Calculated properties

We ran HSE on intermetallic HfTa6Mo2 (No. 12) and found that its calculated band gap Eg is 0.00 eV.

When lithium iridium oxide (Li3IrO4) (No. 2) is calculated with LAK, the largest on-site spin moment is 1.225 μB.

We ran PET-MAD-S 1.6 (machine-learned potential) on I substituting for Te in HfZrCTe (P63mc) (1 in 8) and found that its substitutional energy is 0.96 eV.

We ran WC on Ge2 Mn1 Ni4 Si4 (No. 5) and found that its electronic density of states near the Fermi level (within about 0.4 eV) is 0.410 states/eV per atom, its spin polarisation near the Fermi level is -13.50 % and its largest on-site spin moment is 3.691 μB.

When RaI2Br2 (P1) is calculated with HSE, the calculated band gap Eg is 2.67 eV.

We ran BLYP on Si on the Al site (next to 5 Al, 2 Rh and 2 Ti) in intermetallic Ti2RhCuAl8 (No. 123) (1-in-16 replacement) (remark: doubtful: it includes the strain energy of another functional's geometry) and found that its substitutional energy is 0.20 eV.

When the intermetallic Sr8Ca (101) surface (No. 139) (slab thickness = 10.6 Å) is calculated with GGA-PBEsol, the workfunction is 2.46 eV.

When a (100)-oriented surface of potassium manganese telluride (KMnTe2) (No. 119) (slab thickness = 8.5 Å) is calculated with vdW-DF-C09, the magnetic moment is 0.99 μB/atom.

When intermetallic Y8Zn2In (No. 12) is calculated with r²SCAN+rVV10 (remark: doubtful: it includes the strain energy of another functional's geometry), the formation energy is -0.26 eV per atom.

When a neutral Zr monovacancy (12-fold site) in intermetallic Zr4MoIn3 (No. 123) (calculated in a cell of 32 atoms) is calculated with OFR2, the electronic density of states near the Fermi level (within about 0.4 eV) is 0.600 states/eV per atom.

We ran HSE on a slab cut parallel to the (0001) plane of intermetallic ScZr3In3 (film thickness ~12 Å, plane indexed on the ordered lattice, Ga replacing the outermost In atoms) (remark: doubtful: this k-mesh is coarse for a metal) and found that its workfunction is 3.83 eV.

When LaYAuSi3 (Fmmm) is calculated with vdW-DF-C09, the electronic density of states near the Fermi level (within about 0.4 eV) is 0.349 states/eV per atom.

We ran PET-OMat-S (machine-learned potential) on a neutral Lu monovacancy in yttrium lutetium scandium oxide (YLuSc2O6) (No. 146) (40-atom supercell, referenced to the pure elements) and found that its ΔEf is 13.12 eV.

We ran GGA-PBEsol on a neutral O monovacancy (5-fold site) in sodium neptunium oxide (Na4NpO5) (No. 87) (calculated in a cell of 30 atoms) and found that its net μ_spin per cell is 5 μB.

When a neutral In monovacancy in ordered In0.25Ga0.5Al0.25As (No. 82) (40-atom supercell, referenced to the pure elements) is calculated with PET-OMat-S (machine-learned potential), the ΔEf is 3.00 eV.

We ran MS0 on scandium titanium nitride (Sc3Ti5N8) (No. 166) (remark: doubtful: it includes the strain energy of another functional's geometry) and found that its formation energy is -1.90 eV per atom.